DFT results

Formula; Space group; System; Functional; Remark; Result
C40 WSi2; -; Pd_W, on 1 of 9 sublattice sites; HSE; -; calculated energy separation between the highest filled and lowest empty states 0.189 eV
orthorhombic BaNb2O6; Pbam, No. 55; (1 0 0) face, 9.1 Å thick film; r2SCAN+D3(BJ)-ATM; -; E_vac − E_CBM 3.41 eV
orthorhombic Cs2HfBr2Cl3I; Fmm2, No. 42; -; LDA; doubtful: it includes the strain energy of another functional's geometry; ΔEf -2.03 eV per atom
tetragonal La2Pd4Ga3Al; P-4m2, No. 115; neutral V_Ga (4-fold site), 30-site supercell, all Δμ = 0 relative to the elemental phases; r²SCAN; -; energy of formation 1.89 eV
triclinic K2B2Se7; P-1, No. 2; neutral V_K, 44-site supercell, all Δμ = 0 relative to the elemental phases; MACE-MPA-0 (machine-learned potential); -; energy of formation 2.12 eV
tetragonal MgLa2Zn3Al4; P-4m2, No. 115; neutral Zn_i, supercell size: 30 atoms; LDA; -; average DOS within approximately ±0.4 eV of the Fermi level 0.292 states/eV per atom
TaCo2Ni; -; (100) slab, around 9 angstroms thick, outermost cobalt swapped out for iridium; GGA-PBEsol; -; "average DOS within approximately ±0.2 eV of the Fermi level 0.978 states/eV per atom; spin polarization near EF -27.00 %; largest local spin magnetic moment μ_spin 0.875 μB"
trigonal CoPd; P-3m1, No. 164; (10-10) face, 9.1 Å thick film; WC; -; net spin moment 1.05 μB per atom